Calculations on SrCa<sub>2</sub>In<sub>2</sub>As<sub>4</sub> [P-1] (ordered P-1 structure) with PBEsol (remark: doubtful: the gap is so narrow that the bands may be inverted) yield an electron effective mass of 0.31 electron masses.
With PET-OMat-S (machine-learned potential), we obtain for K<sub>3</sub>SeF [Pm-3m] (at the lattice parameters of K<sub>3</sub>TeF) a bulk modulus of 15 GPa.